Relaxed structures from a DFT study of Zn on Ga's site at the Ga core of the 30° Shockley partial in GaP (F-43m)

They can include metastable forms and reference structures, such as a clean host or a free molecule. Learned potentials proposed many of the starting structures, and made any amorphous part.

The defect in the dipole's cell (Ga287P288Zn, charge -1), relaxed in r2SCAN:
576
Lattice="20.6184 -18.908 0.9328 19.5518 18.908 -0.8187 0 0 15.4207" pbc="T T T"
P 12.017 9.038 -0.344
Ga 27.63 9.866 -0.268
P 16.529 5.891 -0.175
Ga 25.442 6.695 -0.188
P 18.742 9.035 -0.157
P 25.419 9.05 -0.195
Ga 14.259 9.817 -0.226
P 14.284 12.186 -0.205
P 21.074 2.745 -0.059
Ga 16.58 3.528 -0.108
Ga 23.286 3.538 -0.081
P 23.229 5.896 -0.136
Ga 18.759 6.674 -0.141
Ga 20.97 9.824 -0.148
P 20.982 12.184 -0.118
Ga 16.527 12.967 -0.13
Ga 23.209 12.979 -0.142
P 23.251 15.337 -0.072
P 16.586 15.331 -0.049
Ga 18.833 16.129 -0.021
P 12.28 -0.409 0.115
Ga 14.485 0.383 0.057
Ga 21.192 0.387 0.057
Ga 25.837 -2.753 0.245
Ga 12.423 -2.758 0.265
P 28.171 -6.679 0.392
P 30.432 -3.457 0.401
Ga 10.27 -5.874 0.455
Ga 30.408 -5.848 0.484
P 10.221 -3.522 0.46
P 8.068 -6.701 0.579
Ga 5.93 -2.773 0.693
Ga 32.717 -2.743 0.783
P 6.097 -0.411 0.833
Ga 3.9 0.395 0.91
P 32.956 -0.404 1.087
P 39.613 -0.41 1.066
Ga 37.419 0.397 1.114
P 4.08 2.762 1.15
Ga 6.348 3.531 1.224
P 6.391 5.901 1.318
Ga 33.188 3.646 1.401
Zn 30.985 0.633 1.52
P 33.219 5.982 1.458
Ga 8.646 6.648 1.494
P 10.952 2.683 1.62
P 30.994 2.909 1.594
Ga 28.766 6.74 1.619
P 28.748 9.083 1.637
Ga 10.894 9.845 1.559
Ga 13.183 3.501 1.733
P 13.154 5.875 1.659
P 26.563 5.916 1.732
Ga 15.39 6.665 1.737
P 15.384 9.033 1.714
Ga 24.303 9.827 1.742
P 17.722 2.745 1.839
Ga 26.605 3.559 1.775
P 19.885 5.889 1.794
Ga 22.106 6.678 1.788
P 22.082 9.035 1.776
Ga 17.619 9.817 1.767
P 17.639 12.181 1.797
P 24.303 12.18 1.774
Ga 19.874 12.972 1.818
P 24.409 2.748 1.852
Ga 19.941 3.53 1.853
P 19.927 15.333 1.894
Ga 22.164 16.137 1.878
P 15.641 -0.401 1.991
P 22.343 -0.402 1.987
P 29.004 -0.383 2.001
Ga 11.11 0.336 2.037
Ga 17.847 0.387 1.969
Ga 24.555 0.391 1.964
P 18.011 -16.142 2.107
Ga 20.242 -15.346 2.083
P 20.242 -3.542 2.107
Ga 15.756 -2.757 2.116
Ga 22.463 -2.76 2.116
P 20.301 -12.984 2.16
Ga 15.883 -12.162 2.207
Ga 22.536 -12.201 2.174
P 15.878 -9.812 2.235
P 22.554 -9.837 2.202
Ga 24.792 -9.061 2.248
Ga 18.099 -9.035 2.197
P 18.074 -6.68 2.181
P 24.783 -6.695 2.224
Ga 13.605 -5.899 2.245
Ga 20.296 -5.899 2.171
P 13.551 -3.548 2.19
P 26.986 -3.544 2.21
Ga 11.414 -9.035 2.345
Ga 27.019 -5.909 2.294
Ga 29.217 -2.72 2.259
P 29.28 -9.873 2.392
P 11.39 -6.686 2.36
P 31.529 -6.678 2.447
Ga 6.967 -5.931 2.532
Ga 9.174 -2.752 2.475
Ga 33.781 -5.926 2.646
P 6.981 -3.592 2.601
P 33.827 -3.558 2.721
Ga 36.09 -2.779 2.814
P 2.763 -0.401 2.832
Ga 7.199 0.378 2.804
Ga 0.559 0.398 2.89
P 36.266 -0.409 3.016
Ga 34.08 0.428 3.022
P 9.262 -0.532 3.105
P 7.456 2.731 3.166
P 34.247 2.785 3.295
Ga 32.102 6.738 3.403
Ga 9.747 3.428 3.473
Ga 29.866 3.659 3.507
P 9.767 5.828 3.458
P 29.874 5.991 3.543
P 12.013 9.033 3.513
Ga 12.004 6.647 3.559
Ga 14.254 9.817 3.63
Ga 27.632 9.843 3.582
P 14.357 2.723 3.696
P 27.709 2.781 3.716
Ga 16.578 3.524 3.746
P 16.528 5.886 3.68
P 23.228 5.893 3.715
Ga 18.757 6.67 3.714
Ga 25.441 6.691 3.664
P 18.74 9.031 3.697
P 25.417 9.043 3.659
Ga 20.968 9.82 3.706
P 14.277 12.19 3.652
P 20.978 12.18 3.737
Ga 16.521 12.968 3.724
Ga 23.204 12.975 3.715
Ga 27.832 0.428 3.849
P 21.075 2.743 3.79
Ga 23.283 3.536 3.769
P 16.573 15.334 3.804
P 23.242 15.333 3.79
Ga 18.82 16.131 3.831
P 19.001 -0.402 3.899
P 25.651 -0.405 3.931
Ga 14.536 0.364 3.93
Ga 21.205 0.386 3.893
P 21.338 -16.142 4.002
Ga 23.585 -15.353 4.017
Ga 16.919 -15.338 4.049
P 16.898 -3.547 4.041
Ga 19.109 -2.759 4.02
P 12.346 -0.422 3.992
P 16.967 -12.977 4.122
P 23.645 -12.988 4.102
Ga 19.194 -12.192 4.094
P 19.206 -9.831 4.122
Ga 21.435 -9.05 4.125
P 21.418 -6.688 4.107
Ga 16.951 -5.902 4.106
Ga 23.649 -5.912 4.136
P 23.599 -3.549 4.066
Ga 12.447 -2.773 4.135
Ga 25.829 -2.764 4.102
Ga 25.892 -12.214 4.171
P 12.541 -9.83 4.245
P 25.915 -9.842 4.191
Ga 14.759 -9.041 4.171
P 14.736 -6.692 4.157
Ga 28.16 -9.065 4.295
P 28.165 -6.683 4.25
Ga 10.301 -5.953 4.337
Ga 30.405 -5.87 4.344
P 30.416 -3.477 4.259
P 8.076 -6.724 4.435
P 10.27 -3.622 4.364
Ga 5.916 -2.769 4.556
Ga 32.687 -2.769 4.641
P 6.038 -0.402 4.717
Ga 3.855 0.398 4.796
P 39.572 -0.405 4.906
P 32.934 -0.395 4.956
Ga 37.37 0.403 4.963
P 4.067 2.763 5.014
Ga 6.335 3.533 5.083
P 6.386 5.9 5.179
Ga 33.208 3.626 5.258
P 33.206 5.964 5.317
Ga 8.642 6.646 5.349
Ga 30.949 0.642 5.418
Ga 10.892 9.842 5.416
P 10.934 2.648 5.478
P 30.974 2.925 5.457
P 13.147 5.856 5.513
Ga 28.754 6.737 5.487
P 28.748 9.075 5.494
Ga 13.179 3.477 5.584
Ga 26.587 3.562 5.64
P 19.887 5.888 5.648
P 26.553 5.914 5.589
Ga 15.385 6.655 5.59
Ga 22.108 6.674 5.642
P 15.38 9.024 5.566
P 22.08 9.03 5.63
Ga 17.616 9.811 5.62
Ga 24.3 9.816 5.597
P 17.634 12.175 5.648
P 24.294 12.167 5.629
P 17.734 2.743 5.69
P 24.394 2.747 5.707
Ga 19.95 3.53 5.707
Ga 19.867 12.966 5.67
P 19.912 15.328 5.743
Ga 22.142 16.134 5.731
P 15.716 -0.413 5.837
P 22.311 -0.408 5.843
P 28.959 -0.394 5.843
Ga 17.901 0.388 5.821
Ga 24.507 0.39 5.828
Ga 20.231 -15.345 5.939
Ga 11.149 0.305 5.922
P 17.996 -16.139 5.965
P 20.294 -12.983 6.015
Ga 22.531 -12.199 6.03
P 18.07 -6.686 6.037
Ga 20.291 -5.905 6.026
P 13.594 -3.578 6.036
P 20.235 -3.547 5.962
Ga 15.79 -2.769 5.97
Ga 22.455 -2.766 5.972
Ga 15.876 -12.174 6.064
P 15.871 -9.823 6.091
P 22.551 -9.835 6.058
Ga 24.79 -9.059 6.108
Ga 18.093 -9.042 6.053
P 24.782 -6.691 6.082
Ga 13.628 -5.928 6.098
P 26.984 -3.536 6.072
Ga 29.23 -2.754 6.136
P 29.278 -9.875 6.249
Ga 11.433 -9.099 6.199
P 11.434 -6.772 6.208
Ga 27.02 -5.908 6.154
P 31.527 -6.68 6.307
Ga 6.96 -5.959 6.38
Ga 9.181 -2.904 6.352
Ga 33.775 -5.915 6.503
P 6.956 -3.619 6.458
P 33.81 -3.539 6.588
Ga 36.078 -2.773 6.669
P 2.703 -0.404 6.685
Ga 0.519 0.402 6.731
Ga 7.068 0.378 6.707
P 36.222 -0.401 6.873
P 9.158 -0.617 7.038
Ga 34.025 0.44 6.99
P 7.457 2.717 7.022
P 34.229 2.796 7.179
Ga 9.761 3.428 7.335
P 9.766 5.825 7.311
Ga 32.099 6.718 7.278
Ga 29.852 3.637 7.435
P 29.868 5.974 7.396
Ga 12.006 6.645 7.412
P 12.013 9.03 7.367
Ga 27.626 9.837 7.436
P 14.374 2.728 7.545
P 16.533 5.888 7.532
Ga 25.438 6.685 7.527
P 25.414 9.036 7.515
Ga 14.254 9.815 7.48
P 14.278 12.186 7.5
P 21.075 2.742 7.649
P 27.688 2.777 7.57
Ga 16.594 3.528 7.596
Ga 23.284 3.535 7.633
P 23.225 5.891 7.573
Ga 18.762 6.671 7.568
P 18.74 9.031 7.552
Ga 20.967 9.817 7.561
P 20.971 12.176 7.591
Ga 16.522 12.965 7.574
Ga 23.196 12.966 7.569
P 16.574 15.328 7.649
P 23.217 15.322 7.639
Ga 14.617 0.377 7.745
Ga 27.8 0.43 7.732
Ga 18.816 16.13 7.682
P 12.459 -0.451 7.786
P 19.004 -0.403 7.772
P 25.621 -0.405 7.768
Ga 21.204 0.385 7.764
P 21.328 -16.14 7.856
Ga 16.907 -15.337 7.912
Ga 23.575 -15.346 7.875
P 16.906 -3.552 7.906
P 23.589 -3.551 7.922
Ga 19.115 -2.761 7.882
P 16.959 -12.976 7.982
P 23.64 -12.984 7.959
Ga 19.188 -12.192 7.951
Ga 25.89 -12.219 8.034
P 19.201 -9.832 7.979
P 25.915 -9.846 8.05
Ga 14.759 -9.052 8.033
Ga 21.43 -9.051 7.982
P 14.742 -6.701 8.023
P 21.413 -6.69 7.964
Ga 16.955 -5.907 7.968
Ga 23.644 -5.913 7.994
Ga 12.495 -2.81 7.97
Ga 25.816 -2.761 7.963
P 12.545 -9.851 8.118
P 28.165 -6.682 8.108
P 30.424 -3.47 8.13
Ga 28.159 -9.066 8.152
Ga 10.327 -6.06 8.156
Ga 30.405 -5.863 8.203
P 10.349 -3.753 8.161
P 8.075 -6.734 8.284
Ga 5.88 -2.781 8.408
Ga 32.694 -2.707 8.522
P 5.919 -0.414 8.584
Ga 3.767 0.41 8.648
P 39.575 -0.407 8.753
Ga 37.387 0.402 8.799
P 32.845 -0.349 8.891
P 4.059 2.764 8.869
Ga 6.345 3.507 8.953
P 6.388 5.882 9.038
Ga 33.161 3.617 9.15
P 33.202 5.959 9.192
Ga 8.643 6.641 9.207
P 9.216 -0.621 9.333
P 10.988 2.678 9.324
P 30.949 2.894 9.332
Ga 28.751 6.747 9.337
P 28.746 9.082 9.346
Ga 10.893 9.842 9.27
Ga 13.213 3.511 9.436
P 13.162 5.879 9.365
P 26.556 5.909 9.448
Ga 15.397 6.668 9.444
P 15.385 9.033 9.419
P 17.733 2.745 9.548
Ga 26.601 3.552 9.52
P 19.888 5.89 9.505
Ga 22.108 6.676 9.501
P 22.082 9.033 9.486
Ga 17.62 9.816 9.475
Ga 24.303 9.823 9.452
P 17.634 12.179 9.503
P 24.301 12.176 9.479
Ga 19.866 12.968 9.526
P 28.88 -0.395 9.648
P 24.4 2.748 9.569
Ga 19.95 3.531 9.565
P 19.908 15.328 9.598
Ga 22.136 16.131 9.587
P 15.697 -0.406 9.707
P 22.318 -0.406 9.71
Ga 11.321 0.342 9.665
Ga 17.889 0.389 9.689
Ga 24.517 0.39 9.693
P 17.997 -16.141 9.817
Ga 20.227 -15.342 9.793
P 20.235 -3.546 9.826
Ga 15.791 -2.764 9.829
Ga 22.455 -2.764 9.834
P 20.292 -12.982 9.871
Ga 15.868 -12.175 9.929
Ga 22.528 -12.198 9.888
P 22.548 -9.835 9.914
Ga 18.092 -9.042 9.913
P 18.07 -6.686 9.9
P 24.777 -6.695 9.938
Ga 20.291 -5.904 9.887
P 13.596 -3.573 9.904
P 26.969 -3.544 9.926
P 15.87 -9.823 9.956
Ga 24.787 -9.061 9.964
Ga 13.626 -5.925 9.957
Ga 27.012 -5.91 10.009
Ga 9.215 -2.9 10.03
Ga 29.197 -2.723 9.977
Ga 30.932 0.635 9.959
P 29.279 -9.879 10.103
Ga 11.433 -9.093 10.069
P 11.431 -6.764 10.081
P 31.532 -6.68 10.161
Ga 6.968 -5.941 10.23
P 6.98 -3.597 10.29
Ga 33.783 -5.92 10.352
P 33.836 -3.553 10.428
Ga 36.102 -2.781 10.523
P 2.676 -0.408 10.548
Ga 7.234 0.328 10.455
Ga 0.5 0.404 10.595
P 36.323 -0.419 10.72
Ga 34.139 0.37 10.796
P 7.514 2.679 10.868
P 34.247 2.755 11.023
Ga 32.097 6.745 11.142
Ga 9.795 3.424 11.192
P 9.777 5.823 11.162
P 12.016 9.035 11.222
Ga 29.885 3.71 11.277
P 29.86 6.031 11.259
Ga 12.012 6.651 11.267
Ga 14.259 9.816 11.336
Ga 27.631 9.853 11.291
P 14.367 2.739 11.403
P 27.731 2.764 11.431
P 16.534 5.892 11.389
P 23.229 5.894 11.43
Ga 18.762 6.674 11.424
Ga 25.443 6.692 11.382
P 18.742 9.035 11.407
P 25.418 9.045 11.37
Ga 20.97 9.823 11.417
P 14.282 12.185 11.355
P 20.978 12.182 11.445
Ga 16.525 12.965 11.435
Ga 23.204 12.977 11.421
P 21.075 2.745 11.508
Ga 16.59 3.53 11.454
Ga 23.285 3.535 11.491
P 16.581 15.328 11.515
P 23.241 15.333 11.485
Ga 18.824 16.129 11.545
P 18.995 -0.399 11.639
P 25.617 -0.405 11.646
Ga 14.542 0.382 11.598
Ga 21.202 0.387 11.628
Ga 27.807 0.383 11.597
P 21.326 -16.138 11.71
Ga 23.575 -15.346 11.733
Ga 19.109 -2.757 11.743
P 12.355 -0.42 11.653
Ga 16.905 -15.342 11.765
P 16.965 -12.981 11.838
P 23.641 -12.983 11.814
Ga 19.189 -12.193 11.808
P 19.203 -9.832 11.837
Ga 21.431 -9.05 11.839
P 21.415 -6.69 11.822
Ga 16.95 -5.898 11.828
P 23.591 -3.551 11.782
P 16.898 -3.542 11.771
Ga 12.458 -2.778 11.811
Ga 25.817 -2.759 11.823
Ga 25.893 -12.22 11.888
P 25.918 -9.846 11.902
Ga 14.758 -9.036 11.894
P 14.736 -6.686 11.887
Ga 23.645 -5.911 11.85
P 12.543 -9.823 11.991
Ga 28.162 -9.061 12.005
P 28.172 -6.677 11.959
Ga 10.303 -5.949 11.993
P 10.281 -3.614 11.982
P 30.439 -3.451 11.963
P 8.077 -6.714 12.136
Ga 30.411 -5.846 12.05
Ga 5.912 -2.761 12.256
Ga 32.733 -2.742 12.361
P 6.024 -0.399 12.38
Ga 3.841 0.392 12.457
Ga 31.015 0.631 12.456
P 39.596 -0.41 12.634
P 33.068 -0.415 12.739
Ga 37.409 0.4 12.68
P 4.076 2.755 12.712
Ga 6.362 3.489 12.79
P 6.397 5.872 12.881
Ga 33.192 3.619 12.975
P 33.215 5.963 13.037
P 30.995 2.881 13.147
Ga 8.647 6.641 13.055
Ga 10.893 9.846 13.123
P 9.08 -0.549 13.248
P 10.979 2.686 13.191
P 13.162 5.883 13.222
Ga 28.752 6.766 13.204
P 28.743 9.104 13.211
Ga 13.199 3.513 13.296
Ga 26.612 3.553 13.348
P 26.56 5.914 13.303
Ga 15.396 6.67 13.301
P 15.387 9.036 13.277
P 22.083 9.035 13.341
Ga 17.622 9.819 13.332
Ga 24.303 9.827 13.307
P 24.301 12.179 13.334
P 17.725 2.747 13.406
P 24.408 2.75 13.424
Ga 19.944 3.531 13.422
P 19.886 5.89 13.361
Ga 22.108 6.678 13.355
P 17.641 12.182 13.361
Ga 19.875 12.972 13.382
Ga 22.164 16.136 13.44
P 29.084 -0.336 13.496
Ga 17.849 0.39 13.544
P 19.928 15.333 13.456
P 15.64 -0.396 13.565
P 22.323 -0.403 13.573
Ga 11.165 0.333 13.556
Ga 24.526 0.392 13.562
P 18.003 -16.14 13.673
Ga 20.232 -15.343 13.65
P 20.299 -12.981 13.726
Ga 22.533 -12.196 13.743
Ga 20.292 -5.901 13.742
P 20.236 -3.543 13.682
Ga 15.761 -2.752 13.686
Ga 22.456 -2.761 13.69
Ga 15.876 -12.169 13.779
P 15.874 -9.817 13.809
P 22.556 -9.832 13.769
Ga 24.794 -9.053 13.816
Ga 18.095 -9.037 13.768
P 18.071 -6.681 13.755
P 24.79 -6.686 13.79
Ga 13.606 -5.895 13.813
P 13.556 -3.542 13.759
P 27.002 -3.523 13.774
Ga 29.239 -2.684 13.817
Ga 11.414 -9.028 13.924
P 11.392 -6.681 13.936
Ga 27.027 -5.893 13.86
Ga 9.166 -2.754 13.914
P 29.281 -9.878 13.955
P 31.531 -6.676 14.013
Ga 6.965 -5.934 14.085
P 6.978 -3.598 14.145
Ga 33.785 -5.93 14.211
P 33.84 -3.569 14.29
Ga 7.263 0.359 14.342
Ga 36.099 -2.777 14.384
P 2.754 -0.403 14.397
Ga 0.558 0.399 14.456
P 36.316 -0.413 14.595
Ga 34.139 0.418 14.671
P 7.491 2.713 14.739
P 34.255 2.785 14.877
Ga 9.773 3.443 15.041
P 9.773 5.838 15.019
Ga 32.097 6.751 14.977
Ga 29.898 3.636 15.1
P 29.878 5.981 15.095
Ga 12.011 6.654 15.124
P 14.354 2.74 15.262
P 27.728 2.776 15.278
Ga 27.92 0.421 15.422
P 18.983 -0.399 15.483
P 25.703 -0.394 15.48
P 21.34 -16.141 15.563
Ga 23.589 -15.353 15.579
Ga 16.917 -15.335 15.62
P 16.887 -3.54 15.618
P 23.607 -3.543 15.631
Ga 19.101 -2.756 15.593
P 16.973 -12.975 15.69
P 23.648 -12.988 15.666
Ga 19.197 -12.19 15.662
Ga 25.898 -12.22 15.73
P 19.21 -9.829 15.689
Ga 14.755 -9.03 15.742
Ga 21.438 -9.047 15.692
P 14.727 -6.679 15.733
P 21.423 -6.685 15.674
Ga 16.944 -5.895 15.678
Ga 23.653 -5.906 15.701
P 12.535 -9.811 15.827
P 25.919 -9.846 15.752
Ga 28.163 -9.063 15.857
